Formula & Symmetry & Functional & Density [g/cm3] & E$_{compound}$ − E$_{competing}$ phases [meV/atom] & E$_{coh}$ [eV atom⁻¹] & Electronic density of states at the Fermi level N(E$_F$) [per eV per atom] \\
\hline
strontium calcium indium nitride (Sr$_2$Ca$_4$In$_3$N$_3$) & Cmcm & r2SCAN+rVV10 & 4.31 & 24 & 3.74 & 0.28 \\